DFT results

With PBEsol, we obtain for a (100)-oriented Sr2CuFeO3S surface (P4/nmm, tetragonal) (9.6 Å film) a WF of 3.37 eV. With BEEF-vdW, we obtain for a (110)-oriented ordered Mg0.5Zn0.5Sc surface (Fm-3m, cubic) (9.7 Å film) a WF of 3.95 eV. Calculations on a (100)-oriented Rh4Zn3Sb surface (I4/mmm, tetragonal) (10.8 Å film) with LDA yield a WF of 4.71 eV. With optB88-vdW, we obtain for a (110) film of Ca2PdAu (about 10 Å thick, with Mg for the outermost Ca) a WF of 3.89 eV. With vdW-DF-cx, we obtain for a (110)-oriented K3Sb2 surface (C2/c, monoclinic) (12.9 Å film) a WF of 2.02 eV. Calculations on a (11-20)-oriented Hf2CBi surface (P63/mmc, hexagonal) (6.8 Å film) with r²SCAN+SOC yield a WF of 3.95 eV. With HSE06, we obtain for a (110)-oriented Nb5WMn4 surface (P4/mmm, tetragonal) (8.7 Å film) (remark: doubtful) a WF of 4.42 eV. With r2SCAN, we obtain for a (101)-oriented CaRhAsF surface (P4/nmm, tetragonal) (10.8 Å film) a WF of 4.03 eV. Calculations on a (100)-oriented SrMg2Sn2 surface (P4/nmm, tetragonal) (4.7 Å film) with MS-PBEl (remark: doubtful) yield a WF of 3.23 eV. With HISS, we obtain for the (110) surface of AuAgIn (I4mm) (4.5 Å film) (remark: doubtful) a WF of 4.24 eV. With HSE06, we obtain for a (110)-oriented HgTl surface (Pm-3m, cubic) (13.3 Å film) (remark: doubtful) a WF of 3.62 eV. With r²SCAN+D3(BJ), we obtain for the (100) surface of BaSrRhO3 (C2/m) (13.0 Å film) a WF of 2.18 eV.